Crystal  Symmetry  Method  Remark  Computed E_CBM − E_VBM over the mesh k-points only (may exceed the true E_g, taken as 0 if below 0.1 eV) [eV]
Fe6NiO8 (iron nickel oxide)  No. 2  PBE+U  -  1.40
Li2Cr3O7 (lithium chromium oxide)  No. 11  DFT-r2SCAN  -  0.00
Li3MgNi4O8 (lithium magnesium nickel oxide)  No. 166  PBE+U  -  0.00
intermetallic La2Cr7Ni  No. 109  DFT-PBE  -  0.00
intermetallic Mn5Ga3Pb2  No. 63  DFT-PBE  -  0.00
intermetallic ErCo6Ga6  No. 71  DFT-PBE  4f levels left out  0.00
V3Pd5Pb2  R-3m  DFT-PBE  -  0.00
LiSbCr2O6  No. 35  DFT-r2SCAN  -  0.00
Rb3FeF6 (rubidium iron fluoride)  No. 225  DFT-r2SCAN  -  2.77
intermetallic SmNdFe4Co13  No. 160  DFT-PBE  4f levels left out  0.00
LiNi2SbO4  No. 129  PBE+U  -  1.67
NdV4Mn3O12 (neodymium vanadium manganese oxide)  No. 12  PBE+U  4f levels left out  0.45
CsRbCoF4  Pnma  PBE+U  -  3.64
K2Fe2Nb4O13 (potassium iron niobium oxide)  No. 12  DFT-r2SCAN  -  0.00
K2BaCo2F8 (potassium barium cobalt fluoride)  No. 166  DFT-r2SCAN  -  2.55
SrRu2Mn2O9 (strontium ruthenium manganese oxide)  No. 63  DFT-r2SCAN  -  0.00